According to r2SCAN with spin–orbit coupling, CB electrons in Cs1 Cu2 Sc3 Te6 in C2/m (remark: The undoped crystal's own electrons and holes change the coefficient by 10 μV/K or more up to 10¹⁹ per cm³ at 300 K, up to 10²⁰ at 600 K and up to 10²⁰ at 900 K, and the second set's often at heavier doping and lower temperature too. Those values, of which some even have their sign reversed, hang on the gap, and on giving electrons and holes the same relaxation time. r2SCAN usually makes a gap too narrow. HSE06 gives these bands a gap of 0.47 eV) has a maximum S²σ/τ at 300 K of 13 ×10¹⁰ W/(m K² s), a maximum S²σ/τ at 600 K of 29 ×10¹⁰ W/(m K² s) and a maximum S²σ/τ at 900 K of 39 ×10¹⁰ W/(m K² s).
According to HSE06 with spin–orbit coupling, holes in LaAsS in Pnma has a maximum S²σ/τ at 300 K of 8.9 ×10¹⁰ W/(m K² s), a maximum S²σ/τ at 600 K of 16 ×10¹⁰ W/(m K² s) and a maximum S²σ/τ at 900 K of 27 ×10¹⁰ W/(m K² s).
At the r2SCAN level, As2 Cu1 Na1 Se4 in Fmm2 shows a volume per atom of 23 Å3/atom.
At the r2SCAN level, ordered In0.5Al0.5Sb in I-42d shows a hole Fröhlich mass of 0.36 m0 and a Fröhlich-model mass m* of conduction electrons of 0.067 m0.